First-principles data

## HfZr2CrC4 (space group #1), P1-type ordering
PBEsol results
density of states N(E) averaged over approximately EF ± 0.4 eV: 0.366 states/eV per atom
spin polarization near the Fermi level: 24.56 %
maximum site-projected spin moment: 1.280 μB
E − E(C2/m ordering): 36.19 meV per atom

## MnFeCo2Ni6 (space group P21/m)
PBEsol results
total magnetic moment per atom: 1.28 μB/atom

## Ca2AlCrF10 (space group #2), at a pressure of 6 GPa
MACE-MPA-0 (machine-learned potential) results
atomic volume: 12.6 Å³/atom

## Mn6CAs2 (space group #162), at a pressure of 10 GPa
MACE-MPA-0 (machine-learned potential) results
atomic volume: 11.4 Å³/atom

## ScAlSi2 (space group P-3m1)
HSE06 results
atomic volume: 17.7 Å³/atom

## NaCaSbCl6 (space group #149)
r²SCAN results
effective mass of electrons: 1.23 m_0

## TiRhCu2 (space group #139), +3% [100] uniaxial strain, lateral dimensions fixed
PBEsol results
density of states N(E) averaged over approximately EF ± 0.2 eV: 0.434 states/eV per atom
⟨vF⟩: 3.736 10⁵ m/s
ΔE vs. the undeformed cell: 7.837 meV per atom
stress along the uniaxial loading direction (positive for tension): 7.396 GPa

## CaTiBr6 (space group #148)
HLE17 results
absorption edge at α = 10 μm⁻¹: 1.625 eV
reflectance at 589 nm: 24.12 %
index of refraction n for 589 nm light: 2.039
extinction coefficient at 589 nm: 1.230
index of refraction n for 193 nm light: 1.671
extinction coefficient at 193 nm: 0.571

## Li4RuO4 (space group I4/m)
PBEsol+SOC results
density of states N(E) averaged over approximately EF ± 0.2 eV: 0.340 states/eV per atom
maximum site-projected spin moment: 1.870 μB
magnitude of the largest atomic orbital magnetic moment: 0.012 μB

## Ti2ZrMoSe8 (space group #12)
rVV10 results
remark: without LO-TO splitting
highest phonon wavenumber at q = 0 (without LO–TO splitting): 272 cm^-1

## chromium disulfide (space group #227)
rev-vdW-DF2 results
density of states N(E) averaged over approximately EF ± 0.4 eV: 0.705 states/eV per atom
spin polarization near the Fermi level: 79.20 %
maximum site-projected spin moment: 2.266 μB
energy relative to the 1T phase: 27.62 meV per atom

## Y2AsTe (space group #166)
TM results
formation energy per atom: -1.61 eV/atom